Calculated properties

Crystal  Symmetry  Case  Method  Result  measured
Sc$_{4}$IrPt$_{6}$Ga$_{6}$  Im$\bar{3}$m, No. 229  -  r2SCAN  crystal density 11.73 g cm⁻³; cohesive energy E$_{c}$ 5.44 eV/atom; electronic density of states at the Fermi level N(E$_{F}$) 0.474 per eV per atom  -
Li$_{5}$SbTe  P4/mmm, No. 123  -  PBE  V/N 20 Å³ per atom  -
Zr$_{3}$Co$_{5}$CuSn$_{3}$  P3m1, No. 156  -  r2SCAN  maximum local magnetic moment 1.40 μ_B; saturation magnetization 0.00 T; Fermi-level spin polarization magnitude 0.0 %; min(E$_{non}$-FM) − E$_{FM}$ -21 meV per magnetic atom  -
K$_{3}$Ag$_{3}$Bi$_{2}$  R$\bar{3}$m, No. 166  -  r2SCAN  V/N 32 Å³ per atom  -
LiLuSn  F$\bar{4}$3m, No. 216  non-spin-polarized  r2SCAN  compression modulus 56 GPa  -
Al$_{3}$CrO$_{6}$  R3, No. 146  -  HSE06  computed band gap 5.6 eV  -
SrPrNiO$_{4}$  Cmmm, No. 65  -  r2SCAN  V/N 13 Å³ per atom  -
ScOCl  Pmmn, No. 59  -  diffusion Monte Carlo on cohesion (with LDA's fixed nodes, against r2SCAN+rVV10)  cohesive energy correction ΔE$_{coh}$ from diffusion quantum Monte Carlo -0.27 eV/atom  -
PaOBr$_{3}$  C2/m, No. 12  -  HSE06  computed band gap 3.1 eV  -
La$_{3}$Cu$_{3}$Sb$_{4}$  I$\bar{4}$3d, No. 220  gap: HSE06, wavelength: 589, thickness: 500  r2SCAN with independent particles and HSE06's gap, at long wavelengths  n(0) (IPA) 4.53; long-wavelength birefringence in the independent-particle approximation 0.000  -
CoRuO4  I41md  -  r2SCAN+U  net magnetic moment μ 0.0 μB per atom  -
Ba$_{2}$Ca$_{2}$Mn$_{3}$O$_{9}$  P3, No. 143  -  r2SCAN  V/N 13 Å³ per atom  -
NiCN$_{2}$  Pnnm, No. 58  -  r2SCAN linear response  magnon band width W$_{mag}$ (linear-response method) 75 meV; Weiss constant θ from linear-response J$_{ij}$ -230 K; linear-response magnon speed 38.1 km/s  -
CsInSnS4  P21/m  -  PBE  crystal density 3.86 g cm⁻³; energy relative to competing phases -16 meV/atom; cohesive energy E$_{c}$ 3.38 eV/atom  CsInSnS4 (β, cubic): density 3.85 g/cm³ (calculated from X-ray cell)
Ba3GeO  Pnma  -  PBE  ΔH$_{f}$ -1.3 eV/atom  -
rock-salt TaC  Fm$\bar{3}$m, No. 225  -  r2SCAN  crystal density 14.43 g cm⁻³; cohesive energy E$_{c}$ 8.47 eV/atom; electronic density of states at the Fermi level N(E$_{F}$) 0.299 per eV per atom  density 14.5 g/cm³ (cubic, 293 K), cohesive energy 8.46 eV per atom (NaCl type)